We ran r²SCAN+rVV10 on Cd1 Cs2 I4 in #125 and found that its ρ_calc is 4.61 g cm⁻³, its decomposition energy ΔEd (compound minus competing phases) is 37 meV per atom and its cohesive energy of the solid is 2.56 eV atom⁻¹.
When As2 Mg1 Sr2 in #36 is calculated with r²SCAN+rVV10, the ρ_calc is 4.07 g cm⁻³, the decomposition energy ΔEd (compound minus competing phases) is -22 meV per atom and the cohesive energy of the solid is 3.65 eV atom⁻¹.
We ran DFT (PBE) on Cr1 H1 S2 in #160 and found that its ρ_calc is 2.99 g cm⁻³, its decomposition energy ΔEd (compound minus competing phases) is 33 meV per atom and its cohesive energy of the solid is 3.61 eV atom⁻¹.
When Cs4 Ir1 O4 in #12 is calculated with r2SCAN meta-GGA, the ρ_calc is 5.85 g cm⁻³, the decomposition energy ΔEd (compound minus competing phases) is -72 meV per atom and the cohesive energy of the solid is 3.70 eV atom⁻¹.